Computed values

[HSE06@PBE] CdZnSeTe (P3m1): calculated band gap = 1.6 eV
[DFT (PBEsol)] hexagonal C4 Hf1 Nb2 Ta1 (P-6m2, #187), 2/2 superlattice: calculated band gap = 0.0 eV
[DFT (PBEsol)] monoclinic Au1 Cu2 Pd1 Sn4 (P2/m, #10), 1/1 superlattice: calculated band gap = 0.0 eV
[HSE06@PBE] monoclinic ordered Sn0.5Ge0.5S0.25Se0.75 (Pm, #6), 4/4 superlattice: calculated band gap = 0.9 eV
[GW (G0W0 from PBE)] LT-TiPtGe: calculated band gap = 1.2 eV
[revPBE] TaNbCN (P3m1): calculated band gap = 0.0 eV
[DFT (r2SCAN)] Bi2 Se1 Te2, 2D sheet, parallel-stacked bilayer, Te on top of Bi: calculated band gap = 0.9 eV
[DFT (PBEsol)] hexagonal trititanium aluminide (Ti3Al) (P63/mmc, #194): calculated band gap = 0.0 eV; vs measured: band gap = 0 eV (metallic, no gap)
[DFT (r2SCAN)] Co2NiPdGeSi3 (Pm), 1 + 1 superlattice: calculated band gap = 0.0 eV
[HSE03] anatase titania: calculated band gap = 3.4 eV; vs measured: band gap = 3.15 eV (anatase)
[rev-vdW-DF2] S2 Si1 Ta2, 2D sheet: calculated band gap = 0.0 eV
[DFT (PBEsol)] trigonal lanthanum yttrium oxide (LaYO3) (P3m1, #156), 1/1 superlattice: calculated band gap = 4.0 eV
[hybrid DFT (HSE06)] Pt1 S1 Se1, 2D sheet, double layer, interlayer rotation 180°, Se–Se eclipsed across the interface: calculated band gap = 1.3 eV
[DFT-LDA] BaSrCuO2Br (R-3m), 2 + 2 superlattice: calculated band gap = 2.4 eV
[hybrid DFT (HSE06)] Sb2 Se2 Te1, 2D sheet, parallel-stacked bilayer, Se on top of Te: calculated band gap = 0.9 eV
[GW (G0W0 from PBE)] trigonal Al1 B1 N2 (P3m1, #156): calculated band gap = 5.6 eV
[DFT-LDA] S1 Se1 W1, 2D sheet, parallel-stacked bilayer, S on top of W: calculated band gap = 1.0 eV
[DFT-LDA] monoclinic ordered ZnTe0.25Se0.25S0.5 (Pm, #6), 2/2 superlattice: calculated band gap = 0.9 eV
[DFT (PBEsol)] monoclinic Pd1 Pt3 Si4 (Pm, #6): calculated band gap = 0.0 eV
[DFT (PBEsol)] ordered In0.5Ga0.5Se, 2D sheet: calculated band gap = 1.5 eV
[HSE06@PBE] SnSiO4 (P-421m): calculated band gap = 4.0 eV
[r2SCAN+rVV10] zirconium(IV) sulfide (ZrS2), 2D sheet, bilayer, one layer rotated by 180°, S directly above Zr: calculated band gap = 1.3 eV
[DFT-LDA] tetragonal ordered SrMg0.5Zn0.5F4 (P4/mmm, #123), 1/1 superlattice: calculated band gap = 4.2 eV
[GW (G0W0 from PBE)] cubic BaTiO3 (Pm-3m): calculated band gap = 3.0 eV; vs measured: band gap = 3.41 eV (thermal gap from high-temperature equilibrium conductivity (above 600 C), conductivity minimum vs PO2)